monoclinic K2U2TiS6 in C2/m, monoclinic
functional: r2SCAN+rVV10
site moments (U): 2.16 μB
site moments (Ti): 0.94 μB